Computed values

Cu2ZnSnS4 (I-42m), Cr substituting for Zn, 1 in 5
functional: GGA-PBEsol
calculated HOMO-LUMO gap: 0.000 eV

trigonal Ir$_{2}$LaO$_{6}$ (P$\bar{3}$1m, No. 162)
functional: SOGGA
density of states within about 0.4 eV of the Fermi energy: 0.626 states/eV per atom
spin polarization near the Fermi level: -12.99 %
largest local magnetic moment (spin contribution): 0.807 μ_B

rhombohedral ScSbNi$_{2}$O$_{6}$ (R3, No. 146), vanadium on the nickel site (site 2 of 2), 1 of 8 replaced
functional: GGA-PBEsol
substitution energy E$_{sub}$: -2.58 eV

monoclinic Mo$_{4}$W$_{2}$Ta$_{2}$Ti(100) (C2/m, No. 12), 19.2 Å thick film
functional: vdW-DF
density of states within about 0.2 eV of the Fermi energy: 0.696 states/eV per atom

monoclinic MnNaRb$_{2}$O$_{4}$(010) (P2$_{1}$/m, No. 11), 8.9 Å thick film
functional: HSE06
magnetic moment: 0.25 μB/atom

orthorhombic Mn$_{3}$P(001) (Cmcm, No. 63), 8.6 Å thick film
functional: r²SCAN
remark: not the ground state
surface energy: 1.24 J/m^2

monoclinic copper germanium telluride (Cc, No. 9), lead on the germanium site (PbGe), 1 of 6 replaced
functional: WC
remark: doubtful: it includes the strain energy of another functional's geometry
substitution energy E$_{sub}$: 0.19 eV

tetragonal Ra$_{2}$TeF$_{2}$ (I4/mmm, No. 139)
functional: PET-MAD-S 1.6 (machine-learned potential)
remark: without LO-TO splitting
maximum zone-center phonon frequency (no LO-TO splitting): 211 cm^-1

tetragonal Sn$_{2}$Ir$_{2}$Ba(100) (P4/nmm, No. 129), 6.8 Å thick film
functional: PET-MAD-S 1.6 (machine-learned potential)
surface energy: 0.96 J/m^2

monoclinic Al$_{8}$As$_{7}$Sb (Cm, No. 8), neutral arsenic-site vacancy (VAs) (site 1 of 7), 48-site supercell, all Δμ = 0 relative to the elemental phases
functional: LDA
remark: doubtful: it includes the strain energy of another functional's geometry
E$_{f}$: 4.02 eV

Sc7In (Fm-3m), neutral Sc vacancy (next to 2 In and 10 Sc), 32-atom cell, Sc-rich
functional: HSE06
remark: doubtful: it includes the strain energy of another functional's geometry
E$_{f}$: 1.78 eV

MgMo2Si2 (P4/mbm), (100) surface, 6.6 Å film
functional: PBEsol+DMFT
maximum PM-phase persistent d-shell moment: 0.359 μ_B
largest instantaneous d-shell magnetic moment: 1.827 μ_B
quasiparticle mass renormalisation: 1.191